Simulation summary

The (001) face of Sc3Se2S2 [C2/m] (12.8 Å film) was studied in DFT (r2SCAN), where its electronic density of states near the Fermi level (within about 0.2 eV) equals 0.303 states/eV per atom.